DFT results

crystal; symmetry; system; functional; remark; result
RuAl; Pm-3m; Ge on Al's site; RPBE; not checked against measurements; "formation energy above that of the most favorable Ge site, at the Ru-rich extreme where the formation energy of a native defect falls to zero 0.00 eV; formation energy above that of the most favorable Ge site, at the Al-rich extreme where the formation energy of a native defect falls to zero 0.00 eV; formation energy above that of the most favorable Ge site, for chemical potentials at the middle of their allowed range 0.00 eV"
zirconium disilicide; No. 63; Ge(Si), the 4c Si site whose nearest neighbor is Si at 2.39 Å; GGA-PBEsol; not checked against measurements; "formation energy above that of the most favorable Ge site, at the Zr-rich extreme where the formation energy of a native defect falls to zero 0.07 eV; formation energy above that of the most favorable Ge site, at the Si-rich extreme where the formation energy of a native defect falls to zero 0.14 eV; formation energy above that of the most favorable Ge site, for chemical potentials at the middle of their allowed range 0.07 eV"